Calculated properties

## MoBiAs (Cmc21)
vdW-DF3-opt2 results
density of electronic states g(E) within roughly 0.2 eV on either side of the Fermi level: 0.630 states/eV per atom

## BaNbRhAs$_2$ (barium niobium rhodium arsenide) (I$\bar{4}$m2, No. 119)
HSE06 results
density of electronic states g(E) within roughly 0.2 eV on either side of the Fermi level: 0.398 states/eV per atom

## CrRh$_4$ intermetallic (I4/m, No. 87)
PBEsol results
density of electronic states g(E) within roughly 0.2 eV on either side of the Fermi level: 1.131 states/eV per atom
spin polarization around the Fermi energy: 9.98 %
VRH shear modulus G: 160.0 GPa
E$_{Hill}$: 398.4 GPa
second-order elastic constant C$_{11}$: 452.1 GPa
second-order elastic constant C$_{12}$: 146.7 GPa

## SbGa$_3$P$_4$ (P3m1, No. 156)
HSE06 results
density of electronic states g(E) within roughly 0.2 eV on either side of the Fermi level: 0.152 states/eV per atom